First-principles data

DFT-HSE06 run on Zn2Ge2Sb3P (C2, No. 5) finished: volume = 26 Å³/atom
PET-OMat-S (machine-learned potential) run on RhNi4 (I4/m, No. 87) finished: volume = 12 Å³/atom
DFT-HSE06 run on La3Co3Ni3As5P (Cmme, No. 67), close pair (remark: doubtful: it includes the strain energy of another functional's geometry) finished: energy of the pair relative to the two isolated defects = -0.073 eV
SG4 run on CdZn2S3 (P31m), (10-10) surface, 17.5 Å film finished: CBM depth below vacuum = 3.9 eV
optB88-vdW run on (001) Ta5Mo2 surface (C2/m, No. 12), 14.3 Å film (remark: doubtful: it includes the strain energy of another functional's geometry) finished: surface energy γ = 3.1 J m-2
DFT-HSE06 run on SrCaPtAu (F-43m, No. 216) finished: calculated bandgap = 0.0 eV
r2SCAN+SOC run on Ba2AgIn7 (C222, No. 21), Mg_{In} (site 1 of 5), 1 in 21 (remark: doubtful: it includes the strain energy of another functional's geometry) finished: substitution energy E_sub = 0.2 eV
r2SCAN+D3(BJ)-ATM run on layered perovskite strontium orthotitanate, As_{O} (next to 1 Ti), 1 in 20 finished: net spin magnetic moment per cell = 1 μB, largest local magnetic moment (spin contribution) = 0.448 μB
EAM (force field) run on CoPt3Cu8Al2 (Pm, No. 6) finished: aggregate shear-wave velocity VS = 1.788 km s⁻¹, Debye temperature from elastic constants = 254.6 K
BEEF-vdW run on K4Ta3BiO12 (Im-3m, No. 229), Mo_{Ta}, 1 in 6 finished: substitution energy E_sub = 2.8 eV
DFT-r2SCAN run on TiNbWAl9 (Cm, No. 8), Va_{Al}^{0} (next to 8 Al, 1 Nb and 3 Ti), 36-atom cell finished: mean outward NN displacement Δr around the defect = -0.042 Å, largest host-atom relaxation distance = 0.105 Å
DFT-HSE06 run on α-OsP4 (P21/c) finished: formation energy = -0.5 eV/atom
r2SCAN+rVV10 run on IrRuNi6Ge2Si6 (R3) (remark: doubtful: it includes the strain energy of another functional's geometry) finished: E_mix (ref. RuNi3GeSi3 and IrNi3GeSi3, both R3) = -2.680 meV/atom
DFT-HSE06 run on CaV2O5 (P21/m, No. 11), Hf_{Ca}, 1 in 4 finished: calculated largest gap near EF = 1.198 eV, calculated energy of the lowest unoccupied state relative to the highest occupied state = 0.956 eV, net spin magnetic moment per cell = 0.000 μB, largest local magnetic moment (spin contribution) = 1.180 μB
DFT-r2SCAN run on Zr2NbSe6, 2D form (remark: doubtful) finished: N(E) within ~0.4 eV of EF = 0.433 states/eV per atom
DFT-HSE06 run on CuZn8 (I4/mmm), (110) surface, 11.4 Å film finished: calculated bandgap = 0.0 eV